At the r²SCAN+rVV10 level, the band of the bend of CH bonded to two O (mixed with the O-C stretch of CH bonded to two O; the higher in wavenumber of 2 such; one mode per cell) at the reacting site after the step O-HfCl3* + HCOOH → O-HfCl2(O2CH)* + HCl (earlier: HfCl4 binds at O-H and loses Cl as HCl) on hydroxylated α-cristobalite SiO<sub>2</sub>(101) (single silanols, 4.9 OH/nm²) (1.6 nm² per periodic cell) (remark: such values missed their lab check in r2SCAN+rVV10; the product may have lower forms) shows a wave number (harmonic) of 1309 cm-1 and a harmonic band position after H → D exchange of 986 cm-1.